Computed values

NaKTe(001) surface (Pnma) (4.7 Å thin film) was studied in GGA-PBEsol (remark: doubtful: it includes the strain energy of another functional's geometry), where its surface energy equals 0.23 J/m².